Calculated properties

- Ru-Pt-Pd compound RuPt12Pd3 in P4/mmm, Ga_Pt center (site 3 of 5), 1 in 24: PBEsol unit cell dimension a 3.890 Å, c lattice constant 15.62 Å, average nearest-neighbor distance at the 12-coordinate dopant site 2.751 Å, relative change in mean atomic volume -0.208 %
- Ni-Au-Ag-In compound NiAuAgIn2 in P3m1: N12 density of states within about 0.4 eV of the Fermi energy 0.492 states/eV per atom
- Ba-Ca-Sr-Cd compound BaCa3Sr4Cd8 in R3m: HSE06 (remark: doubtful: the cell and its end members may not have kept one structure) mixing enthalpy with respect to R3m BaSrCd2 and R3m CaSrCd2 -2.050 meV/atom
- Rh3Co7 in P-6m2, Ni substituting for Rh (site 1 of 2), 16.7% Ni: LDA (VWN) density of states within about 0.4 eV of the Fermi energy 1.241 states/eV per atom, near-EF spin polarization -14.06 %, M_tot per cell 25.98 Bohr magnetons, maximum atom-resolved spin moment 1.716 Bohr magnetons